Computed values

1. PtTa/a-HfSiO4: r2SCAN with HSE06 band edges (remark: a learned potential made the glass; doubtful) p-type Schottky barrier 4.279 eV
2. crystalline Pt3Nb/a-ZrO2, with 7 interfacial O atoms per nm²: r2SCAN with HSE06 band edges (remark: a learned potential made the glass; doubtful) p-type Schottky barrier 2.632 eV
3. largely disordered NbPt/a-ZrO2, with 4.5 interfacial O atoms per nm²: r2SCAN with HSE06 band edges (remark: a learned potential made the glass; doubtful) p-type Schottky barrier 3.589 eV
4. a-Ga0.6Si0.4O1.7/GaN: r2SCAN with hybrid band edges (remark: a learned potential made the glass) hole injection barrier 1.607 eV
5. RuSr/a-SiO2: r2SCAN with HSE06 band edges (remark: a learned potential made the glass; doubtful) p-type Schottky barrier 6.239 eV
6. Pb (100) contact to single-layer BiOI: r2SCAN+rVV10 with HSE06 band edges (remark: this method failed a lab check: a barrier's change between two contacts, against spectra) p-type Schottky barrier 2.468 eV
7. Al3Mo/a-HfO2: r2SCAN with HSE06 band edges (remark: a learned potential made the glass; doubtful) p-type Schottky barrier 4.416 eV
8. Re/a-HfSiO4: r2SCAN with HSE06 band edges (remark: a learned potential made the glass; doubtful) p-type Schottky barrier 4.341 eV
9. crystalline Ag on amorphous ZrO2 with 4.5 O/nm² between them: r2SCAN with HSE06 band edges (remark: a learned potential made the glass; doubtful) p-type Schottky barrier 1.747 eV
10. a-Ti0.8Lu0.2O1.9/GaN: r2SCAN with hybrid band edges (remark: a learned potential made the glass) hole injection barrier 0.757 eV
11. largely disordered Tl on amorphous ZrO2 with 4.5 O/nm² between them: r2SCAN with HSE06 band edges (remark: a learned potential made the glass; doubtful) p-type Schottky barrier 2.88 eV
12. a-Si0.9Hf0.1O1.45N0.36/4H-SiC: r2SCAN with hybrid band edges (remark: a learned potential made the glass) hole injection barrier 1.568 eV
13. largely disordered BaRe/a-HfO2, with 4.5 interfacial O atoms per nm²: r2SCAN with HSE06 band edges (remark: a learned potential made the glass; doubtful) p-type Schottky barrier 4.518 eV
14. GaIr/a-ZrO2: r2SCAN with HSE06 band edges (remark: a learned potential made the glass; doubtful) p-type Schottky barrier 3.626 eV
15. FeZr/a-HfO2: r2SCAN with HSE06 band edges (remark: a learned potential made the glass; doubtful) p-type Schottky barrier 4.312 eV
16. crystalline NbTiN2/a-ZrO2: r2SCAN with HSE06 band edges (remark: a learned potential made the glass; doubtful) p-type Schottky barrier 4.267 eV
17. crystalline TaTiN2/a-Al2O3: r2SCAN with HSE06 band edges (remark: a learned potential made the glass; doubtful) p-type Schottky barrier 2.759 eV
18. largely disordered LaW on amorphous Al2O3 with 7 O/nm² between them: r2SCAN with HSE06 band edges (remark: a learned potential made the glass; doubtful) p-type Schottky barrier 5.334 eV
19. amorphous Zn0.8Si0.2O0.73N0.31 on GaN: r2SCAN with hybrid band edges (remark: a learned potential made the glass) hole injection barrier 0.025 eV
20. crystalline TiAlC2 on amorphous Al2O3 with 7 O/nm² between them: r2SCAN with HSE06 band edges (remark: a learned potential made the glass; doubtful) p-type Schottky barrier 3.359 eV
21. a-Dy0.8Be0.2O1.4/4H-SiC: r2SCAN with hybrid band edges (remark: a learned potential made the glass; 4f levels left out) hole injection barrier 2.287 eV
22. crystalline TaAlC2/a-HfO2, with 7 interfacial O atoms per nm²: r2SCAN with HSE06 band edges (remark: a learned potential made the glass; doubtful) p-type Schottky barrier 4.221 eV
23. rhombohedral Bi (0001) on top of cubic PbSe (111): r2SCAN+rVV10 with HSE06 band edges (remark: this method failed a lab check: a barrier's change between two metals on one substrate) p-type Schottky barrier 0.25 eV
24. bcc Cr (100) on top of orthorhombic PdSe2 (001): r2SCAN+rVV10 with HSE06 band edges (remark: this method failed a lab check: a barrier's change between two metals on one substrate) p-type Schottky barrier 0.21 eV